According to r2SCAN meta-GGA, Co7Ir (Fmmm) has a magnetization M of 1.73 μB/atom.

Experiment gives Sn3Pt2 (P63/mmc) a = 4.33, c = 12.96 Å (D5b). At the GGA-PBEsol level, Sn3Pt2 (P63/mmc) shows a lattice constant a of 4.357 angstrom, a unit-cell parameter c of 13.00 angstrom, a mass per unit volume of 11.60 g cm⁻³ and a mean nearest-neighbor separation of 2.723 angstrom.

According to DFT-LDA, Sc2InAlO6 (R3) (R3 order with 100% unlike pairs) has a cell volume per atom of 10.8 Å³/atom.

At the GGA-PBE level, Fe3CoB4 (Pm) (+3% uniaxial strain along [010]) shows a first-shell Co bond distance (max.) of 2.146 angstrom and an average Poisson strain of -1.128 %.

According to GGA-PBE, ScOCl (P4/nmm) (remark: doubtful) has a cell volume per atom of 18.1 Å³/atom.

At the PBE+D3(BJ) level, In2SeS (P3m1) (remark: without LO-TO splitting) shows a highest-frequency Γ mode without LO–TO splitting of 272 1/cm.

According to DFT-LDA, Pd2Co2Fe3 (R3m) ([0001] axis strained uniaxially by -3.6%) (remark: doubtful) has a density of states N(E) averaged over approximately EF ± 0.2 eV of 1.437 states/eV per atom, a degree of spin polarisation around EF of -31.75 % and an E(ε) − E(0) of 14.63 meV atom⁻¹.

According to rigid-ion Morse (force field), ZnMgO2 (Pmn21) has a bulk elastic modulus of 134 GPa.

According to GGA-PBE, Zn5CdS5Se (P3m1) ((11-20) in-plane biaxial strain of +1%) has a cell volume per atom of 21.9 Å³/atom.

At the GGA-PBEsol level, Zn3CdS4 (P3m1) ((0001) in-plane biaxial strain of +1%) shows a lattice constant a of 3.893 angstrom, a unit-cell parameter c of 12.65 angstrom, a mass per unit volume of 4.369 g cm⁻³, a mean nearest-neighbor separation of 2.344 angstrom, a shortest Cd–neighbor distance in the first coordination shell of 2.470 angstrom and a first-shell Cd bond distance (max.) of 2.507 angstrom.

According to GLLB-SC, Si5Ge7N16 (P1) (remark: doubtful) has a hole eff. mass (directional harmonic avg.) of 1.611 m0.

At the r2SCAN meta-GGA level, Zr2SrBaO6 (P4/mmm) shows a ΔE relative to Amm2 of -0.01 meV atom⁻¹.

At the GGA-PBE level, BaZrTe3 (P63/mmc) shows a density of states N(E) averaged over approximately EF ± 0.2 eV of 0.389 states/eV per atom.

At the rev-vdW-DF2 level, Sn2AsBr (Pmn21) ((010) in-plane biaxial strain of -2%) shows a lattice constant a of 4.097 angstrom, a b-axis length of 11.66 angstrom, a unit-cell parameter c of 4.772 angstrom, a mass per unit volume of 5.712 g cm⁻³, a mean nearest-neighbor separation of 2.777 angstrom and a shortest Br–neighbor distance in the first coordination shell of 2.916 angstrom.

According to rev-vdW-DF2, 2H-WTe2 (P63/mmc) has a bulk elastic modulus of 37 GPa.

At the GGA-PBEsol level, a two-dimensional structure of NiO (ΔL/L0 = +2.4% along the in-plane direction orthogonal to a shortest lattice vector, other dimensions clamped) shows a density of states N(E) averaged over approximately EF ± 0.2 eV of 0.702 states/eV per atom, a degree of spin polarisation around EF of -42.83 %, a largest local spin magnetic moment μ_spin of 0.883 μ_B, an E(ε) − E(0) of 8.473 meV atom⁻¹ and an in-plane uniaxial stress (+ tensile, − compressive) of 3.178 N/m.